First-principles data

S at the O position next to In at the Hf position (SO–InHf) in monoclinic hafnium(IV) oxide was studied in r2SCAN (remark: a level of In_Hf–S_O may be missing), where its binding energy of the complex (In_{Hf}′ + S_{O}^{••••} → (In_{Hf}-S_{O})^{•••}, isolated defects minus complex) equals 1.63 eV, its binding energy of the complex (In_{Hf}′ + S_{O}^{••} → (In_{Hf}-S_{O})^{•}, isolated defects minus complex) equals 0.95 eV and its binding energy of the complex (In_{Hf}′ + S_{O}^{×} → (In_{Hf}-S_{O})′, isolated defects minus complex) equals 0.64 eV. A Si monovacancy next to C at the Si position (VSi–CSi) in α-quartz silicon(IV) oxide (space group P3_221, No. 154) was studied in HSE06 (remark: C_Si–v_Si(0) may not be converged; C_Si–v_Si can rearrange into a lower defect), where its binding energy of the complex (EF at the VBM, isolated defects minus complex) equals -0.14 eV, its binding energy of the complex (EF at midgap, isolated defects minus complex) equals 0.67 eV and its binding energy of the complex (neutral defects, isolated defects minus complex) equals 0.67 eV. A Hf monovacancy next to Ta at the Hf position (VHf–TaHf) in ordered Hf0.5Zr0.5O2 (space group Pc, No. 7) (ordered alloy phase) was studied in r2SCAN (remark: the host may rearrange around Ta_Hf–v_Hf(+1); v_Hf(0) can rearrange into a lower defect; the host may rearrange around v_Hf(0); v_Hf can rearrange into a lower defect), where its binding energy of the complex (Ta_{Hf}^{•} + V_{Hf}^{×} → (Ta_{Hf}-V_{Hf})^{•}, isolated defects minus complex) equals 0.33 eV. Mg at the Zr position next to Al at the Zr position (MgZr–AlZr) in monoclinic zirconium(IV) oxide (space group P2_1/c, No. 14) was studied in HSE06 (remark: the host may rearrange around Al_Zr–Mg_Zr(+2); the host may rearrange around Al_Zr(+1); the host may rearrange around Mg_Zr(+1)), where its binding energy of the complex (Al_{Zr}^{•} + Mg_{Zr}^{•} → (Al_{Zr}-Mg_{Zr})^{••}, isolated defects minus complex) equals 0.87 eV. Within r2SCAN, Mg at the Ga position next to In at the Ga position (MgGa–InGa) in wurtzite gallium mononitride (space group P6_3mc, No. 186) is found to have a binding energy of the complex (In_{Ga}^{×} + Mg_{Ga}′ → (In_{Ga}-Mg_{Ga})′, isolated defects minus complex) of -0.02 eV.